Calculated properties

## CH2NCH* → CH2NC* + H* on the Mo/N-terminated β-Mo2N(001) surface
rev-vdW-DF2 results
remark: not checked against measurements; the program warned about an electronic state
energy of reaction with all species adsorbed separately: 0.14 eV

## outward migration of carbon at Pd(111), 1.7 C atoms/nm², from its most stable site up to 2.15 Å deep to that on the surface
rev-vdW-DF2 results
overall barrier height excluding zero-point energy: 0.96 eV
zero-point energy (ZPE) contribution to the activation barrier: 0 eV
attempt frequency ν_0 (T = 300 °C): 5.9e+12 s⁻¹

## the gas-phase reaction Ba(acnac)2 → Ba(acnac) + acnac, acnac: 4-methylamino-3-penten-2-onato
a collision-limit estimate on ωB97M-V//PBE0-D3(BJ) results
remark: not checked against measurements
upper-limit estimate of log10(k_∞ / s⁻¹) at T = 200 °C: -27.2
upper-limit estimate of log10(k_∞ / s⁻¹) at T = 300 °C: -18.9
upper-limit estimate of log10(k_∞ / s⁻¹) at T = 400 °C: -13.1

## amorphous Si3N4 with 4.3 NH2 and 4.3 NH per nm², reaction N-H* + AlH3(NMe3) → N-AlH2(NMe3)* + H2 (AlH3(NMe3) = trihydrido(trimethylamine)aluminium), 1.16 nm² cell, gas at 10 Pa
transition-state theory on r²SCAN+rVV10 results
remark: this method missed its lab check on sticking probabilities; its edge-sharing tetrahedra may be unusually reactive; one patch of a glass that a learned potential made; the slab has a lower form; with estimated vibrations
log10 of the prefactor of the reaction from the adsorbed state in s⁻¹ at 250 °C: 13.8
log10[k(250 °C)/s⁻¹] for the adsorbed precursor state reacting: 3.2

## Si2Cl6 adsorbed on TiN(111), with a full layer of NH in the places of the next N, coverage 1.08 per nm², intact
r²SCAN+rVV10 results
remark: not checked against measurements; an idealized termination
adsorption energy, defined as E(adsorbate/surface) − E(surface) − E(free adsorbate): -0.53 eV

## the reaction Al(C2H5)(Cp)* → Al(C2H5)* + (Cp)* on Al/Ni-terminated NiAl(110)
r²SCAN+rVV10//rev-vdW-DF2 results
remark: the same calculation in rev-vdW-DF2 missed its lab check; no saddle was found on the path
maximum energy along the proposed reaction path, relative to the adsorbed reactant: 0.15 eV

## amorphous In-Ga-Zn oxide (In:Ga:Zn = 10:1:1), In atom (bonded to 5 O; to 6 O without the defect; 2.33 Å from the defect) at an O vacancy (charge 0; the missing O was bonded to 3 In; nearest metals In at 2.0 Å, In at 2.1 Å, In at 2.3 Å, In at 2.9 Å and Zn at 3.2 Å)
HSE06 on r²SCAN geometries results
remark: such values missed their lab check, which had only other elements; a learned potential made the glass; it may ionize in a larger cell
¹¹⁵In nuclear quadrupole coupling constant (C_Q): -237 MHz

## aqueous-phase reaction of F⁻ with Si(OH)2F-SiH3 (Si cluster model) that breaks the Si-Si bond, 3 further explicit waters, etchant at 1 mol/L, associative path
r²SCAN-D4/SMD//B3LYP-D4 results
remark: this method missed its lab check; in ωB97M-V/SMD it lies below a neighboring minimum, so is no barrier from that side
Gibbs energy ΔG of transition state 3 (hydrogen transfer step) with respect to infinitely separated reactants at 25 °C: 12.9 kJ mol⁻¹

## GaN (gallium nitride), hydrogen substituting for nitrogen, neutral, H relaxed off the site, like an interstitial beside a vacancy, averaged over directions
PBEsol (partly with r²SCAN force constants) + T-matrix and Boltzmann transport results
remark: the same calculation in r2SCAN missed its lab check; from a small supercell, whose images affect the defect strongly
defect concentration n_d that lowers κ_L by 10% at room temperature: 3.3e+18 cm⁻³
defect concentration n_d that lowers κ_L by 50% at room temperature: 4.5e+19 cm⁻³

## bare Mo(110), inhibitor layer of diethyl disulfide (bound by Et2S2 → 2 C2H5S*), 1.54 nm² cell
r²SCAN+rVV10 results
remark: this method missed its lab check on layers' densities and losses
saturation density of molecules, until sites are exhausted or further molecules bind over 2.1 eV more weakly than the first: 2.6 molecules per nm²

## K adatom on free-standing graphene with a hexavacancy (one six-membered ring missing) whose 6 rim atoms are replaced by N, where it lands, in a periodic sheet of 66 atoms
r²SCAN+rVV10 results
WF, atom side: 3.89 eV

## hexagonal Ru (ruthenium) (No. 194), (30-34) surface plane, unreconstructed, terrace ending in a close pair of planes, vicinal to (10-11), lowest-energy edge termination in PBEsol, whose least coordinated atom is Ru with 7 neighbours
RPBE on rescaled PBEsol geometries results
remark: not checked against measurements
workfunction: 4.60 eV
observed: Ru (hcp, P63/mmc): work function = 4.68 eV (polycrystal)

## Mn(MeCp)(CO)3 adsorbed on hydroxylated α-Al2O3(0001), with 15.3 bridging OH per nm², coverage 0.73 per nm², intact
r²SCAN+rVV10 results
shortest hydrogen bond donated by surface O-H groups, H···O distance: 2.01 angstrom
largest-magnitude change in Mn-C bond length on adsorption (signed): 0.015 angstrom

## low-density a-InGaZnO4 (ρ = 5.53 g/cm³), In atom (bonded to 6 O; 2.87 Å from the defect) at interstitial H (charge +1; as a hydroxyl; nearest metals Zn at 2.3 Å, Ga at 2.5 Å, In at 2.6 Å, Zn at 2.8 Å and In at 2.9 Å)
HSE06 on r²SCAN geometries results
remark: such values missed their lab check, which had only other elements; a learned potential made the glass
¹¹⁵In nuclear quadrupole coupling constant (C_Q): 235 MHz

## amorphous In-Ga-O with In:Ga = 1:1, O atom (bonded to 2 In and 1 Ga; to 3 In and 1 Ga without the defect; 3.92 Å from the defect) at an O vacancy (charge +2; the missing O was bonded to 4 In; nearest metals In at 2.1 Å, In at 2.2 Å, In at 2.5 Å, In at 2.7 Å and Ga at 3.7 Å)
DFT (r2SCAN) results
remark: not checked against measurements; a learned potential made the glass; without the cell's charged background, about 0.2 eV higher per unit of positive charge; with the core hole its sign may differ
O 1s binding energy shift in the initial-state approximation, relative to the O mean in the pristine film: 0.21 eV
O 1s binding energy shift in the initial-state approximation, relative to the same atom without the defect: -0.30 eV

## gas-phase dissociative ionization e⁻ + GaMe2(NEt2) → GaMe(NEt2)⁺ + CH3 + 2 e⁻
PBE0-D3(BJ)//ωB97X-D3(BJ) results
remark: not checked against measurements
thermochemical threshold E_th(0 K): 8.82 eV